DFT results

When zinc tin oxide (ZnSnO₂) in I4mm is calculated with PBEsol, the elastic stiffness constant C11 is 120.3 GPa, the elastic stiffness constant C12 is 122.2 GPa, the elastic stiffness constant C13 is 53.59 GPa, the elastic stiffness constant C33 is 155.8 GPa and the elastic stiffness constant C44 is 23.70 GPa.
When potassium copper tungsten nitride (KCuWN₂) in P-4m2 is calculated with PET-OMat-S (machine-learned potential), the elastic stiffness constant C11 is 51.11 GPa, the elastic stiffness constant C12 is 113.3 GPa, the elastic stiffness constant C13 is 25.11 GPa, the elastic stiffness constant C33 is 79.88 GPa and the elastic stiffness constant C44 is 0.83 GPa.
We ran PBEsol on Co in Im-3m (remark: doubtful: the cell is unstable against strain in DFT) and found that its elastic stiffness constant C11 is 222.2 GPa, its elastic stiffness constant C12 is 248.3 GPa and its elastic stiffness constant C44 is 165.6 GPa.
When CaMg2Pb in P4/mmm is calculated with PET-MAD-S 1.6 (machine-learned potential), the elastic stiffness constant C11 is 26.45 GPa, the elastic stiffness constant C12 is 40.08 GPa, the elastic stiffness constant C13 is 26.84 GPa, the elastic stiffness constant C33 is 47.54 GPa and the elastic stiffness constant C44 is 9.24 GPa.